Computed values

When trigonal Al$_{6}$As$_{2}$PSb$_{3}$ in P31m, trigonal is calculated with LDA (remark: doubtful: it includes the strain energy of another functional's geometry), the excess enthalpy over a mechanical mixture of P3m1 Al$_{2}$AsSb and P3m1 Al$_{2}$PSb is -1.149 meV atom⁻¹.